Simulation summary

CaPdAuGa (R3m) by HSE06 → DOS within ~0.2 eV of E_F 0.379 states/eV per atom, mean Fermi speed 8.889 10⁵ m/s
AlTaY (P4/nmm, No. 129) by WC → DOS within ~0.2 eV of E_F 0.793 states/eV per atom
Mo7V (P4/mmm, No. 123) by SOGGA11 → DOS within ~0.2 eV of E_F 0.597 states/eV per atom
IrIn2 (C2/m) by r2SCAN → DOS within ~0.2 eV of E_F 0.422 states/eV per atom
AlNiCoNb (F-43m, No. 216), under an applied pressure of 6 GPa by PBEsol+SOC → DOS within ~0.2 eV of E_F 1.009 states/eV per atom, largest local magnetic moment (spin contribution) 0.458 μ_B, largest magnitude of the atomic orbital moment μ_L 0.024 μ_B
AgCu (Pm-3m) by PBEsol → DOS within ~0.2 eV of E_F 0.286 states/eV per atom, mean Fermi speed 12.57 10⁵ m/s, C11 136.5 GPa, C12 138.4 GPa, C44 82.11 GPa
Ir2Ti2Ca (I4/mmm, No. 139), under an applied pressure of 7.5 GPa by PBEsol → DOS within ~0.2 eV of E_F 0.778 states/eV per atom
Pb2Si3C4Ge (I-4m2, No. 119) by HSE06 → DOS within ~0.2 eV of E_F 0.051 states/eV per atom
NbWSiN (Pmm2, No. 25) by HSE06 → DOS within ~0.2 eV of E_F 0.260 states/eV per atom, mean Fermi speed 6.099 10⁵ m/s
V2ZrC2 (Immm, No. 71) by PBEsol → DOS within ~0.2 eV of E_F 0.367 states/eV per atom, polycrystalline shear modulus in the Voigt-Reuss-Hill approximation 144.4 GPa, E_VRH 350.9 GPa, ν_VRH 0.215, polycrystalline P-wave velocity 8.153 km/s, polycrystalline transverse sound velocity 4.912 km/s
TiHfSe2Te2 (P2/m, No. 10), +2% strain along [010], no Poisson relaxation by r2SCAN+D3(BJ) → DOS within ~0.2 eV of E_F 0.202 states/eV per atom, energy relative to the unstrained structure 2.255 meV per atom, σ (uniaxial, tension positive) 1.593 GPa
Mo2TaN3 (Amm2, No. 38) by BLYP → DOS within ~0.2 eV of E_F 0.505 states/eV per atom
Ag2CaP (Cm, No. 8) by r2SCAN → DOS within ~0.2 eV of E_F 0.398 states/eV per atom, mean Fermi speed 4.543 10⁵ m/s, orientationally averaged unscreened plasma frequency 3.441 eV, directionally averaged resistivity–mean free path product 22.07 10⁻¹⁶ Ω m²
Ru3Cu2Ag (P3m1) by LDA (VWN) → DOS within ~0.2 eV of E_F 1.071 states/eV per atom, largest local magnetic moment (spin contribution) 0.000 μ_B
TiMoSiGe3 (C2, No. 5), (010) biaxial strain, ε = -1.5% by BEEF-vdW → DOS within ~0.2 eV of E_F 0.441 states/eV per atom, mean in-plane normal stress in the tension-positive convention -5.190 GPa
MoN (P63/mmc), +2.4% biaxial strain in the (10-10) plane, other dimensions held by rMS-RPBEl → DOS within ~0.2 eV of E_F 0.387 states/eV per atom, energy relative to the unstrained structure 29.64 meV per atom, mean in-plane normal stress in the tension-positive convention 19.20 GPa
Nb6IrSn (Pm-3) by optB88-vdW → DOS within ~0.2 eV of E_F 1.190 states/eV per atom
Co5MoTi4 (P4/mmm, No. 123) by PBEsol → DOS within ~0.2 eV of E_F 1.069 states/eV per atom, spin polarisation of the electronic states near the Fermi level 7.45 %, largest local magnetic moment (spin contribution) 0.403 μ_B
In2YS3 (P-3m1, No. 164) by LDA → DOS within ~0.2 eV of E_F 0.375 states/eV per atom
ZnNiGe (P4/nmm, No. 129) by LDA → DOS within ~0.2 eV of E_F 0.522 states/eV per atom
SnSc2P (Cmcm, No. 63), fixed Sc2GaP cell by PBEsol → DOS within ~0.2 eV of E_F 0.416 states/eV per atom
IrB (iridium monoboride) (P63/mmc, No. 194) by PBEsol → DOS within ~0.2 eV of E_F 0.146 states/eV per atom
RuNb3 (Immm, No. 71) by HSE06 → DOS within ~0.2 eV of E_F 0.466 states/eV per atom, mean Fermi speed 6.337 10⁵ m/s
NiCu (Pm-3m) by HISS → DOS within ~0.2 eV of E_F 0.536 states/eV per atom, spin polarisation of the electronic states near the Fermi level -60.05 %, largest local magnetic moment (spin contribution) 0.869 μ_B